First-principles data

[HSE06] (1 1 0) tetragonal intermetallic Fe₄Rh₅Zn surface (space group P4/mmm), 6.3 Å slab (remark: doubtful: it includes the strain energy of another functional's geometry): γ_surf = 2.16 J/m^2
[SevenNet-l3i5 (machine-learned potential)] tetragonal barium cobalt gold phosphide (BaCoAuP) (space group P4/nmm), (1 0 0) slab, 5.7 Å slab: γ_surf = 0.50 J/m^2
[HSE06] rhombohedral cobalt antimonide (Co₂Sb₃) (space group R-3c), (10-11) slab, 10.5 Å slab (remark: doubtful: it includes the strain energy of another functional's geometry): γ_surf = 1.33 J/m^2
[r2SCAN] CoAgCu2 (space group R3m), (11-20) surface, 5.2 Å film: γ_surf = 1.45 J/m^2
[r2SCAN] tetragonal strontium palladium silver arsenide (SrPdAgAs₂) (space group P4/nmm), (1 0 0) slab, 4.4 Å slab: γ_surf = 0.76 J/m^2
[PBEsol] (0 0 1) cubic ReSeTe surface (space group F-43m), 5.1 Å slab: γ_surf = 0.65 J/m^2
[SevenNet-l3i5 (machine-learned potential)] tetragonal yttrium nickel phosphide (YNi₄P₂) (space group P4₂/mnm), (0 0 1) slab, 8.9 Å slab: γ_surf = 1.56 J/m^2
[r2SCAN] (1 1 0) monoclinic ordered InAs₀.₄Sb₀.₆ surface (space group C2/m), 7.8 Å slab (remark: doubtful: it includes the strain energy of another functional's geometry): γ_surf = 0.34 J/m^2
[LDA] (0 1 0) orthorhombic intermetallic ZrPt₄Pd surface (space group Cmcm), 17.8 Å slab (remark: doubtful: it includes the strain energy of another functional's geometry): γ_surf = 2.81 J/m^2
[PET-OMat-S (machine-learned potential)] (1 0 0) tetragonal intermetallic MnPdNiGa surface (space group I-4m2), 7.6 Å slab: γ_surf = 1.52 J/m^2
[PBEsol] (10-11) rhombohedral intermetallic Sc₄HfAl₂ surface (space group R-3m), 4.1 Å slab: γ_surf = 1.60 J/m^2
[r2SCAN+D3(BJ)] (0 0 1) aragonite calcium carbonate surface, 7.9 Å slab: γ_surf = 0.86 J/m^2 [experiment: CaCO3 (R-3c): surface energy = 0.23 J/m² (single crystal, 298 K)]
[PBEsol] (0001) rhombohedral intermetallic Au₂Cu₃ surface (space group R-3m), 10.7 Å slab: γ_surf = 1.47 J/m^2 [experiment: Cu0.6Au0.4 (alloy): mean surface energy = 0.93 J/m² (1123 K)]
[r2SCAN+SOC] orthorhombic zirconium platinum silicide (Zr₂Pt₃Si₄) (space group Cmce), (1 1 0) slab, 10.1 Å slab (remark: doubtful: it includes the strain energy of another functional's geometry): γ_surf = 1.44 J/m^2
[rev-vdW-DF2] (0 0 1) orthorhombic intermetallic LaIrIn₂ surface (space group Cmcm), 8.1 Å slab (remark: doubtful: it includes the strain energy of another functional's geometry): γ_surf = 1.20 J/m^2
[BEEF-vdW] Al2AsSb (space group R-3m), (010) surface, 9.5 Å film (remark: doubtful: it includes the strain energy of another functional's geometry): γ_surf = 0.67 J/m^2
[WC] monoclinic palladium silver fluoride (PdAgF₄) (space group P2₁/c), (0 0 1) slab, 5.6 Å slab (remark: doubtful: it includes the strain energy of another functional's geometry): γ_surf = 0.43 J/m^2
[PET-OMat-S (machine-learned potential)] (1 1 0) tetragonal intermetallic Ti₂RuAu surface (space group P4/mmm), 6.4 Å slab: γ_surf = 1.64 J/m^2
[optB88-vdW] MnIr3Al2 (space group P-3m1), (10-10) surface, 14.7 Å film (remark: doubtful: it includes the strain energy of another functional's geometry): γ_surf = 2.60 J/m^2
[HSE12s+SOC] Ru4RhAl5 (space group P4/mmm), (110) surface, 8.4 Å film (remark: doubtful: it includes the strain energy of another functional's geometry): γ_surf = 2.52 J/m^2
[WC] RuPtNi2 (space group P4/mmm), (110) surface, 7.4 Å film (remark: doubtful: it includes the strain energy of another functional's geometry): γ_surf = 2.90 J/m^2
[PET-OMat-S (machine-learned potential)] (1 1 0) tetragonal intermetallic Ta₃VW₂ surface (space group P4/mmm), 9.0 Å slab: γ_surf = 2.55 J/m^2
[HISS] MoInO4 (space group Cmmm), (010) surface, 6.8 Å film (remark: doubtful: it includes the strain energy of another functional's geometry): γ_surf = 0.76 J/m^2
[r2SCAN] LaGa3 (space group C2/m), (001) surface, 20.8 Å film: γ_surf = 1.01 J/m^2